Simulation summary

formula	space group	system	theory	remark	ΔH_f [eV/atom]
CaCoCuSi2	I-4m2	-	RPA@PBEsol	doubtful: it includes the strain energy of another functional's geometry	-0.37
CaAgTeF	P4/nmm	-	SCAN	doubtful: it includes the strain energy of another functional's geometry	-2.04
ZrPdAuPb	F-43m	-	r²SCAN	-	-0.39
LaYBiO2	P4/mmm	-	r²SCAN	-	-2.96
Sc5AsS4	Immm	-	SCAN+rVV10	-	-2.06
Pb4Sn3Te7	R3m	-	SevenNet-0 (machine-learned potential)	-	-0.39
Ca4SiGe3	Cm	-	r²SCAN	-	-0.72
Mo3PtS4Te4	R3m	-	MACE-MPA-0 (machine-learned potential)	-	-0.47
TiSnS2Se2	P-3m1	-	r2SCAN+D3(BJ)	-	-0.94
Pt5Ni	P4/mmm	spins ferromagnetic	HSE	doubtful: it includes the strain energy of another functional's geometry	-0.15
MgCd2ZnO4	Pmm2	-	HSE06+D3(BJ)	doubtful: it includes the strain energy of another functional's geometry	-1.48
Sc6RuS2	P-62m	-	r²SCAN	-	-0.97
HfTi5Sn2O	Cm	-	r²SCAN	-	-0.91
Ti2TaRu	Ama2	-	HSE	doubtful: it includes the strain energy of another functional's geometry	-0.32
TaSn3Se8	P-3m1	-	HSE06+D3(BJ)	doubtful: it includes the strain energy of another functional's geometry	-0.51
Ca2PbO4	I4/mmm	-	HSE	-	-1.94
Y3CoO	P4/mbm	-	GGA-PBEsol	-	-1.21
SrCa2PbTe4	P2/m	-	LDA	doubtful: it includes the strain energy of another functional's geometry	-1.37
Zr4RhPdP2	Pm	-	r²SCAN	doubtful: it includes the strain energy of another functional's geometry	-1.10
Sr4PBiO	I4mm	-	GGA-PBEsol	-	-1.56
BiGaO3	R-3c	-	GGA-PBEsol	-	-1.57
ZrGeSi4N8	I-4	-	r²SCAN	-	-1.04
CoCu2In4	R-3m	-	SevenNet-0 (machine-learned potential)	-	0.19
Sr2SiPtO6	I4/m	-	HSE	-	-2.17